{"compound": "intermetallic Y4PdZn2Al", "space_group": "R-3m", "method": "DFT-r2SCAN", "lattice parameter along the a axis [Å]": 5.036, "c-axis length [Å]": 24.60, "theoretical density [g/cm³]": 5.715, "average nearest-neighbor distance [Å]": 3.029, "shortest interatomic contact [Å]": 2.986}
{"compound": "Cd3Hg2STe4", "space_group": "R3m", "method": "DFT-HSE06", "lattice parameter along the a axis [Å]": 4.550, "c-axis length [Å]": 55.71, "theoretical density [g/cm³]": 6.389, "average nearest-neighbor distance [Å]": 2.754, "shortest interatomic contact [Å]": 2.573}
{"compound": "L10 AuCu", "space_group": "P4/mmm", "system": "Pt substituting for Au, 1 in 16", "method": "DFT-r2SCAN", "lattice parameter along the a axis [Å]": 2.853, "c-axis length [Å]": 3.551, "avg. dopant–NN distance (12 neighbors) [Å]": 2.718, "change in average atomic volume [%]": -0.469}
{"compound": "intermetallic MnFeNi2", "space_group": "P4/mmm", "system": "Co_Ni center, 1 out of 16", "method": "DFT-PBEsol", "lattice parameter along the a axis [Å]": 3.499, "c-axis length [Å]": 3.525, "avg. dopant–NN distance (12 neighbors) [Å]": 2.470, "change in average atomic volume [%]": -0.240}
{"compound": "MgCd4Hg3S8", "space_group": "P3m1", "system": "Sb substituting for Hg (site 3 of 3), 1 in 9", "method": "DFT-r2SCAN", "lattice parameter along the a axis [Å]": 4.170, "c-axis length [Å]": 27.16, "avg. dopant–NN distance (4 neighbors) [Å]": 2.740, "change in average atomic volume [%]": 1.028}
{"compound": "zinc-blende GaP", "space_group": "F-43m", "system": "Bi_P center, 6.25% Bi-doped", "method": "DFT-HSE06", "lattice parameter along the a axis [Å]": 5.515, "avg. dopant–NN distance (4 neighbors) [Å]": 2.620, "change in average atomic volume [%]": 2.799}
{"compound": "intermetallic Fe2Co2Pd3Ni", "space_group": "P2/m", "system": "Zn_Pd center (next to 4 Co, 4 Fe and 4 Pd), 1 out of 12", "method": "DFT-PBEsol", "lattice parameter along the a axis [Å]": 4.524, "lattice parameter b [Å]": 2.587, "c-axis length [Å]": 8.558, "avg. dopant–NN distance (12 neighbors) [Å]": 2.616, "change in average atomic volume [%]": -0.510}
{"compound": "intermetallic Rh2Pd7", "space_group": "P-31m", "method": "DFT-r2SCAN", "lattice parameter along the a axis [Å]": 4.753, "c-axis length [Å]": 6.731, "theoretical density [g/cm³]": 11.99, "average nearest-neighbor distance [Å]": 2.734, "shortest interatomic contact [Å]": 2.734}
{"compound": "Al7As3Sb4", "space_group": "R3m", "method": "DFT-r2SCAN", "lattice parameter along the a axis [Å]": 4.219, "c-axis length [Å]": 72.39}
{"compound": "Pb6SbSnS8", "space_group": "P1", "system": "close pair", "method": "DFT-PBEsol", "lattice parameter along the a axis [Å]": 8.273, "lattice parameter b [Å]": 8.299, "c-axis length [Å]": 11.75, "d_min(Sb–Sb) [Å]": 4.051}
{"compound": "YAgSe2", "space_group": "P-3m1", "method": "DFT-HSE06", "lattice parameter along the a axis [Å]": 4.074, "c-axis length [Å]": 6.746, "theoretical density [g/cm³]": 6.075, "average nearest-neighbor distance [Å]": 2.881, "shortest interatomic contact [Å]": 2.868, "measured": "YAgSe2 (orthorhombic, AgErSe2 type, P212121): density 5.79 g/cm³ (X-ray density)"}
{"compound": "cesium sodium vanadium fluoride Cs2NaVF6", "space_group": "R-3m", "method": "DFT-PBEsol", "lattice parameter along the a axis [Å]": 6.225, "c-axis length [Å]": 30.34, "measured": "a = 6.24, c = 30.48 Å (Cs2NaCrF6 type, powder diffraction)"}
{"compound": "Si3GeSn2", "space_group": "P3m1", "system": "P substituting for Sn (site 1 of 4), 1 in 12", "method": "DFT-r2SCAN", "lattice parameter along the a axis [Å]": 4.092, "c-axis length [Å]": 20.45, "avg. dopant–NN distance (4 neighbors) [Å]": 2.515, "change in average atomic volume [%]": -1.450}
{"compound": "Al2In2N3P", "space_group": "Cmm2", "method": "DFT-r2SCAN", "lattice parameter along the a axis [Å]": 6.802, "lattice parameter b [Å]": 7.086, "c-axis length [Å]": 4.965, "theoretical density [g/cm³]": 4.949, "average nearest-neighbor distance [Å]": 2.045, "mean separation ⟨d⟩ between indium and its 4 closest neighbors [Å]": 2.263}
{"compound": "cadmium zinc telluride CdZn5Te6", "space_group": "R3", "method": "DFT-HSE06", "lattice parameter along the a axis [Å]": 7.599, "c-axis length [Å]": 21.60}
{"compound": "intermetallic MgZnGaAl2", "space_group": "I4mm", "method": "DFT-r2SCAN", "lattice parameter along the a axis [Å]": 3.989, "c-axis length [Å]": 11.30}
{"compound": "lanthanum scandium oxide LaSc2O4", "space_group": "Fd-3m", "method": "DFT-r2SCAN", "lattice parameter along the a axis [Å]": 9.287}
{"compound": "intermetallic Mg15Y", "space_group": "P-6m2", "method": "DFT-r2SCAN", "lattice parameter along the a axis [Å]": 6.492, "c-axis length [Å]": 10.28}
{"compound": "HfSiO4", "space_group": "I41/amd", "system": "Re_Si center, 12.5% Re-doped", "method": "DFT-PBEsol", "remark": "doubtful: the run may have ended in a false, metastable or unconverged electronic or spin state", "lattice parameter along the a axis [Å]": 6.597, "c-axis length [Å]": 6.062, "avg. dopant–NN distance (4 neighbors) [Å]": 1.849, "change in average atomic volume [%]": 2.051}
{"compound": "ordered Cd0.875Hg0.125Se", "space_group": "P3m1", "method": "DFT-r2SCAN", "lattice parameter along the a axis [Å]": 4.345, "c-axis length [Å]": 28.34}
{"compound": "intermetallic TiVPt6", "space_group": "P4/mmm", "system": "Au_Pt center (next to 8 Pt and 4 V), 1 out of 24", "method": "DFT-r2SCAN", "lattice parameter along the a axis [Å]": 3.922, "c-axis length [Å]": 7.824, "avg. dopant–NN distance (12 neighbors) [Å]": 2.799, "change in average atomic volume [%]": 0.555}
{"compound": "antifluorite Mg2Si", "method": "DFT-r2SCAN", "lattice parameter along the a axis [Å]": 6.338, "theoretical density [g/cm³]": 2.001, "average nearest-neighbor distance [Å]": 2.744, "shortest interatomic contact [Å]": 2.744, "measured": "a = 6.35 Å (anti-fluorite, 298 K), density 1.94 g/cm³ (300 K)"}
{"compound": "cobalt gallium germanide Co2GaGe", "space_group": "Fm-3m", "method": "DFT-r2SCAN", "lattice parameter along the a axis [Å]": 5.734}
{"compound": "intermetallic MgZrPd2", "space_group": "Cmcm", "method": "DFT-r2SCAN", "lattice parameter along the a axis [Å]": 4.392, "lattice parameter b [Å]": 7.600, "c-axis length [Å]": 8.564, "theoretical density [g/cm³]": 7.630, "average nearest-neighbor distance [Å]": 2.706, "mean separation ⟨d⟩ between palladium and its 11 closest neighbors [Å]": 2.830}